DFT results

crystal; symmetry; measured; functional; remark; formation energy [eV per atom]
Ga2PBi; I-42d; -; HSE06; -; -0.22
K2Ag2Cd2SeS3; P1; -; optB88-vdW; -; -0.84
La2PdAl6; P-3m1; -; HSE06; doubtful: it includes the strain energy of another functional's geometry; -0.62
TaZn2Al; P4/mmm; -; HSE06; -; -0.20
A-type yttrium(III) oxide; P-3m1; Y2O3 (Ia-3): formation enthalpy -1905.3 kJ/mol (298 K); RPA@r²SCAN; doubtful: it includes the strain energy of another functional's geometry; -3.86
BaZrN2; I-42d; -; PBEsol; -; -1.32
Ba2NiZn; R3m; -; r2SCAN; -; -0.10
ordered Cs0.25Rb0.75Br2; Cm; -; PBEsol+D3(BJ); doubtful: it includes the strain energy of another functional's geometry; -1.51